Simulation summary

| formula | space group | case | functional | remark | result |
|---|---|---|---|---|---|
| LaYSeS | R3m | (11-20) surface, 16.1 Å film | LDA | - | average DOS within approximately ±0.2 eV of the Fermi level 0.577 states/eV per atom |
| Nb4Ru | C2/m | (110) surface, 12.7 Å film | HSE06 | - | average DOS within approximately ±0.2 eV of the Fermi level 0.755 states/eV per atom |
| CrCoP | Pnma | (001) surface, 6.6 Å film | r²SCAN | - | average DOS within approximately ±0.2 eV of the Fermi level 0.646 states/eV per atom; electron spin polarization in an energy window around E_F -20.69 %; highest spin moment of any atom 3.582 μB |
| (101) ZrNi₂Ge₃ surface | I4/mmm, tetragonal | 7.7 Å film | SOGGA | - | average DOS within approximately ±0.2 eV of the Fermi level 0.664 states/eV per atom |
| AgIn₈ | I4/mmm, tetragonal | - | HSE03 | - | average DOS within approximately ±0.2 eV of the Fermi level 0.408 states/eV per atom |
| (112̄0) Li₃TbBi₂ surface | P3̄m1, trigonal | 9.2 Å film | PBEsol | - | average DOS within approximately ±0.2 eV of the Fermi level 1.247 states/eV per atom; electron spin polarization in an energy window around E_F -89.48 %; highest spin moment of any atom 5.813 μB |
| (110) Ir₃Rh₂ surface | I4/mmm, tetragonal | 7.6 Å film | PBEsol | - | average DOS within approximately ±0.2 eV of the Fermi level 1.600 states/eV per atom |
| Au3InSb2 | I4/mmm | (110) surface, 8.4 Å film | r2SCAN+D3(BJ) | doubtful | average DOS within approximately ±0.2 eV of the Fermi level 0.429 states/eV per atom |
| (100) HfZr₂Ga₂ surface | P4/mbm, tetragonal | 3.6 Å film | r²SCAN | - | average DOS within approximately ±0.2 eV of the Fermi level 1.661 states/eV per atom |
| CoNi₂Cu₂Al₅ | P4mm, tetragonal | - | r²SCAN | - | average DOS within approximately ±0.2 eV of the Fermi level 0.287 states/eV per atom; highest spin moment of any atom 0.857 μB |
| (100) ScMnGe surface | P4/nmm, tetragonal | 9.5 Å film | HSE03 | - | average DOS within approximately ±0.2 eV of the Fermi level 0.491 states/eV per atom; electron spin polarization in an energy window around E_F -14.58 %; highest spin moment of any atom 3.771 μB |
| ZrPdSi | P6̄2m, hexagonal | - | r²SCAN | - | average DOS within approximately ±0.2 eV of the Fermi level 0.403 states/eV per atom |